interstitial O in amorphous In-Ga-Zn oxide (In:Ga:Zn = 3:2:1), mean over sites, Fermi level at the conduction band minimum, against ½O2
functional: r2SCAN
remark: a learned potential made the glass; not checked against measurements, and a related check on crystals missed
formation energy (charge 0): 0.75 eV
formation energy (charge -2): -0.57 eV

Al(N(CH3)2)2 adsorbed on Al-terminated θ-CuAl2(001)
functional: rev-vdW-DF2
remark: this method missed its lab check
formation energy (against Al(s), CH4(g), NH3(g) and H2(g)): 1.49 eV